DFT results

According to HSE06+D3, W2MoSeS3Te2 (Cm, #8) has a ρ_calc of 8.024 g/cm3, an avg. NN distance rNN of 2.471 Å, a lattice constant a of 16.94 Å, a b of 3.278 Å, a c-axis lattice parameter of 6.961 Å and a lattice angle β of the conventional cell of 106.8 degrees.

According to hybrid DFT (HSE06), Cd5SeS2Te2 (Cm, #8) has a ρ_calc of 5.347 g/cm3, an avg. NN distance rNN of 2.629 Å, a lattice constant a of 22.90 Å, a b of 4.386 Å, a c-axis lattice parameter of 6.166 Å and a lattice angle β of the conventional cell of 105.6 degrees.

According to DFT (r2SCAN), Hg2Zn8S2Te3Se5 (C2, #5) has a ρ_calc of 5.877 g/cm3, an avg. NN distance rNN of 2.483 Å, a lattice constant a of 5.828 Å, a b of 29.42 Å, a c-axis lattice parameter of 5.821 Å and a lattice angle β of the conventional cell of 90.19 degrees.

At the r2SCAN+rVV10 level, ZrW2Te6 (P-31m, #162) shows a ρ_calc of 8.239 g/cm3, an avg. NN distance rNN of 2.771 Å, a lattice constant a of 6.368 Å, a c-axis lattice parameter of 7.028 Å and a mean bond length at the W site for 6-fold coordination of 2.762 Å.

At the DFT (r2SCAN) level, Cd4O2SeS (I-4, #82) shows a ρ_calc of 5.832 g/cm3, an avg. NN distance rNN of 2.313 Å, a lattice constant a of 5.561 Å, a c-axis lattice parameter of 10.91 Å, a mean bond length at the S site for 4-fold coordination of 2.559 Å and a mean bond length at the Se site for 4-fold coordination of 2.638 Å.

According to DFT (r2SCAN), Sr3CaPd4Ag4 (Pmm2, #25) has a ρ_calc of 7.516 g/cm3, an avg. NN distance rNN of 2.949 Å, a lattice constant a of 5.550 Å, a b of 5.795 Å, a c-axis lattice parameter of 7.969 Å and a mean bond length at the Ca site for 16-fold coordination of 3.338 Å.

According to hybrid DFT (HSE06), AlGa3As3Sb (Cm) has a ρ_calc of 4.967 g/cm3, an avg. NN distance rNN of 2.480 Å, a lattice constant a of 13.46 Å, a b of 8.173 Å, a c-axis lattice parameter of 9.766 Å and a lattice angle β of the conventional cell of 133.5 degrees.

At the rVV10 level, Zn2HgS3 (P1, #1) shows a ρ_calc of 5.759 g/cm3, an avg. NN distance rNN of 2.369 Å, a lattice constant a of 3.904 Å, a b of 6.987 Å, a c-axis lattice parameter of 9.781 Å and a mean bond length at the Hg site for 2-fold coordination of 2.476 Å.

According to hybrid DFT (HSE06), orthorhombic perovskite MgTiO3 has a ρ_calc of 4.087 g/cm3, an avg. NN distance rNN of 1.964 Å, a lattice constant a of 5.255 Å, a b of 7.385 Å, a c-axis lattice parameter of 5.032 Å and a mean bond length at the Mg site for 8-fold coordination of 2.308 Å. Experimentally, MgTiO3 (R-3) has a density of 3.85 g/cm³.

According to hybrid DFT (HSE06), Ba4Si2SeS7 (P1) has a ρ_calc of 3.874 g/cm3, an avg. NN distance rNN of 2.420 Å, a lattice constant a of 6.708 Å, a b of 6.827 Å, a c-axis lattice parameter of 8.965 Å and an average distance between each Se atom and its closest neighbour of 2.260 Å.

According to hybrid DFT (HSE06), AlGaSb2O8 (Cm, #8) has a ρ_calc of 5.360 g/cm3, an avg. NN distance rNN of 1.879 Å, a lattice constant a of 12.30 Å, a b of 3.849 Å, a c-axis lattice parameter of 6.414 Å and a lattice angle β of the conventional cell of 107.2 degrees.

At the DFT (r2SCAN) level, MgCdZr6 (Cmmm, #65) shows a ρ_calc of 6.362 g/cm3, an avg. NN distance rNN of 3.112 Å, a lattice constant a of 6.243 Å, a b of 9.172 Å, a c-axis lattice parameter of 6.237 Å and a mean bond length at the Mg site for 12-fold coordination of 3.163 Å.

At the hybrid DFT (HSE06) level, SrMoO4 (I4_1/amd, #141) shows a ρ_calc of 4.053 g/cm3, an avg. NN distance rNN of 1.888 Å, a lattice constant a of 7.697 Å, a c-axis lattice parameter of 6.847 Å and a mean bond length at the Mo site for 4-fold coordination of 1.757 Å. When SrMoO4 (I41/a) is measured, the density is 4.662 g/cm³ (298 K).

At the DFT-PBEsol level, Ag3InGa2Se6 (C2/m, #12) shows a ρ_calc of 7.159 g/cm3, an avg. NN distance rNN of 2.668 Å, a lattice constant a of 6.644 Å, a b of 11.49 Å, a c-axis lattice parameter of 6.770 Å and a lattice angle β of the conventional cell of 109.2 degrees.

According to hybrid DFT (HSE06), Al2Si2S5O (Cm, #8) has a ρ_calc of 2.718 g/cm3, an avg. NN distance rNN of 2.018 Å, a lattice constant a of 5.703 Å, a b of 9.993 Å, a c-axis lattice parameter of 6.174 Å and a lattice angle β of the conventional cell of 95.82 degrees.

At the hybrid DFT (HSE06) level, Cs2Rb2AgAuP2 (C2) shows a ρ_calc of 4.941 g/cm3, an avg. NN distance rNN of 3.002 Å, a lattice constant a of 7.881 Å, a b of 10.68 Å, a c-axis lattice parameter of 6.418 Å and a lattice angle β of the conventional cell of 90.26 degrees.

According to DFT (r2SCAN), Mo2Pd10CuAg3 (Amm2, #38) has a ρ_calc of 11.27 g/cm3, an avg. NN distance rNN of 2.727 Å, a lattice constant a of 5.575 Å, a b of 5.578 Å, a c-axis lattice parameter of 15.57 Å and a mean bond length at the Ag site for 12-fold coordination of 2.818 Å.

According to DFT (r2SCAN), CuAgB2F10 (P4) has a ρ_calc of 3.874 g/cm3, an avg. NN distance rNN of 1.562 Å, a lattice constant a of 6.486 Å, a c-axis lattice parameter of 3.902 Å, a mean bond length at the Ag site for 2-fold coordination of 1.951 Å and a mean bond length at the Cu site for 2-fold coordination of 1.951 Å.

According to DFT (r2SCAN), Cd2BiSbAs2O10 (P1, #1) has a ρ_calc of 6.238 g/cm3, an avg. NN distance rNN of 1.856 Å, a lattice constant a of 5.485 Å, a b of 6.950 Å, a c-axis lattice parameter of 6.971 Å and a mean bond length at the Bi site for 5-fold coordination of 2.296 Å.

According to hybrid DFT (HSE06), BaSr2In3Sn3H3 (R3, #146) has a ρ_calc of 5.521 g/cm3, an avg. NN distance rNN of 2.352 Å, a lattice constant a of 8.143 Å, a c-axis lattice parameter of 15.97 Å, a mean bond length at the Ba site for 3-fold coordination of 2.820 Å and a mean bond length at the Sr site for 3-fold coordination of 2.700 Å.

At the hybrid DFT (HSE06) level, Ti4Au4AlTl3 (P-43m, #215) shows a ρ_calc of 10.96 g/cm3, an avg. NN distance rNN of 2.667 Å, a lattice constant a of 6.261 Å, a mean bond length at the Al site for 4-fold coordination of 2.574 Å and a mean bond length at the Tl site for 4-fold coordination of 2.760 Å.

At the hybrid DFT (HSE06) level, Al3InGa6P10 (P1, #1) shows a ρ_calc of 3.671 g/cm3, an avg. NN distance rNN of 2.371 Å, a lattice constant a of 6.748 Å, a b of 6.738 Å, a c-axis lattice parameter of 10.31 Å and a mean bond length at the In site for 4-fold coordination of 2.520 Å.

According to DFT (r2SCAN), Y4BiP3S4 (I-42m, #121) has a ρ_calc of 5.215 g/cm3, an avg. NN distance rNN of 2.752 Å, a lattice constant a of 5.417 Å, a c-axis lattice parameter of 17.05 Å, a mean bond length at the Bi site for 4-fold coordination of 2.709 Å and a mean bond length at the P site for 4-fold coordination of 2.709 Å.

According to DFT (r2SCAN), Fe4Si3Ge (Im-3m, #229) has a ρ_calc of 7.493 g/cm3, an avg. NN distance rNN of 2.392 Å, a lattice constant a of 5.524 Å, a mean bond length at the Si site for 8-fold coordination of 2.392 Å and a mean bond length at the Ge site for 8-fold coordination of 2.392 Å.

According to r2SCAN+D3(BJ), Al3GaSe2S2 (Cm) has a ρ_calc of 3.207 g/cm3, an avg. NN distance rNN of 2.347 Å, a lattice constant a of 10.01 Å, a b of 3.678 Å, a c-axis lattice parameter of 10.92 Å and a lattice angle β of the conventional cell of 106.3 degrees.

At the hybrid DFT (HSE06) level, Hf2ZrNiPd3As4 (Cm) shows a ρ_calc of 8.835 g/cm3, an avg. NN distance rNN of 2.512 Å, a lattice constant a of 8.493 Å, a b of 8.456 Å, a c-axis lattice parameter of 7.203 Å and a lattice angle β of the conventional cell of 125.1 degrees.

According to DFT (r2SCAN), Sn2GeN4 (Imma) has a ρ_calc of 7.152 g/cm3, an avg. NN distance rNN of 2.055 Å, a lattice constant a of 6.194 Å, a b of 6.256 Å, a c-axis lattice parameter of 8.773 Å and a mean bond length at the Ge site for 4-fold coordination of 2.043 Å.

According to DFT (r2SCAN), Ta5Ti3Si8 (Cm, #8) has a ρ_calc of 8.836 g/cm3, an avg. NN distance rNN of 2.481 Å, a lattice constant a of 9.959 Å, a b of 7.450 Å, a c-axis lattice parameter of 6.449 Å and a lattice angle β of the conventional cell of 90.01 degrees.

According to HSE06+D3, AlInSi2S6 (P312, #149) has a ρ_calc of 3.079 g/cm3, an avg. NN distance rNN of 2.215 Å, a lattice constant a of 6.049 Å, a c-axis lattice parameter of 6.643 Å, a mean bond length at the In site for 6-fold coordination of 2.640 Å and a mean bond length at the Al site for 6-fold coordination of 2.474 Å.

At the DFT-PBEsol level, CaZnCl4 (I4_1/a, #88) shows a ρ_calc of 3.019 g/cm3, an avg. NN distance rNN of 2.365 Å, a lattice constant a of 6.286 Å, a c-axis lattice parameter of 13.77 Å and a mean bond length at the Ca site for 8-fold coordination of 2.864 Å.

According to DFT (r2SCAN), Ta4CrMn (Amm2) has a ρ_calc of 14.68 g/cm3, an avg. NN distance rNN of 2.648 Å, a lattice constant a of 3.126 Å, a b of 4.515 Å, a c-axis lattice parameter of 13.31 Å and a mean bond length at the Cr site for 8-fold coordination of 2.711 Å.

According to DFT (r2SCAN), La4Ni8AgAuSb6 (I-42m, #121) has a ρ_calc of 8.673 g/cm3, an avg. NN distance rNN of 2.670 Å, a lattice constant a of 6.278 Å, a c-axis lattice parameter of 20.02 Å, a mean bond length at the Au site for 4-fold coordination of 2.531 Å and a mean bond length at the Ag site for 4-fold coordination of 2.550 Å.